Simulation summary

Hf2TiSnC2O2 (Pm) (1 + 1 superlattice) was studied in DFT-PBEsol, where its average volume per atom equals 14.6 Å^3/atom.

Within DFT-PBE, monoclinic O4 Ta1 Y1 (P2_1, no. 4) is found to have a crystallographic density Dx of 7.620 g cm⁻³, a mean distance to the closest neighbouring atom of 2.047 Å, a cell parameter a of 5.196 Å, a unit-cell edge length b of 5.219 Å, a c lattice constant of 5.418 Å and an angle between the a and c axes of the conventional cell of 97.93 deg. Measurements on O4 Ta1 Y1 (phase not stated) find a density of 7.5 g/cm³ (Nb-activated phosphor).